Simulation summary

r2SCAN run on NiSi2 [#225], oxygen diffusing interstitially, rate-limiting transition state for 3D diffusion, O with 3 Si and 1 Ni neighbors finished: d_min(O-Si) = 1.69 Å, d_min(O-Ni) = 1.98 Å, distance from O to the nearest ideal Si lattice site = 1.31 Å, site-to-site distance d for the O jump = 1.57 Å